Calculated properties

r²SCAN+rVV10//rev-vdW-DF2 run on decomposition of chemisorbed or physisorbed HCO to surface-bound CO and H on Al/Ru-terminated RuAl(110) (remark: the same calculation in rev-vdW-DF2 missed its lab check; the slab's lower magnetic state isn't used) finished: barrier height from the adsorbed reactant to the transition state = 0.55 eV
RPBE//rev-vdW-DF2 run on the reaction Sc(MeCp)* → Sc* + (MeCp)* on Sc/Si-terminated ScSi(010) (axes c < a < b) (remark: the saddle has no imaginary mode on a rigid slab; DFT didn't follow the whole path) finished: barrier height from the adsorbed reactant to the transition state = 1.39 eV
RPBE//rev-vdW-DF2 run on the reaction NH2NH* → NH2N* + H* on Ir(100) finished: barrier height from the adsorbed reactant to the transition state = 0.99 eV
r²SCAN+rVV10//rev-vdW-DF2 run on reaction AlH3(N(CH3)3)* → AlH3* + N(CH3)3* on Al-terminated Al3Ta(110) precovered with 5.7 I per nm², 1.4 nm² of surface per periodic cell (remark: the same calculation in rev-vdW-DF2 missed its lab check on clean surfaces' barriers; the layer rearranges into a higher form than its reference, and a lower one may exist; an adsorbed state may be short-lived; the surface itself rearranges; only an estimate, as no saddle converged) finished: barrier height from the adsorbed reactant to the transition state = 1.30 eV